| formula | system | theory | quadrupole coupling constant CQ(²⁷Al) [MHz] | net spin within the atom's Voronoi cell [electrons] |
|---|---|---|---|---|
| AlN | point defect Ca_Al, charge 0, spin 1/2, about Cs symmetry, nucleus: Al with 4 N at 1.86 to 1.94 Å, 1.94 Å from the atom with the most spin | DD-PBE0 on HSE06 geometries | 9.20 | -0.001 |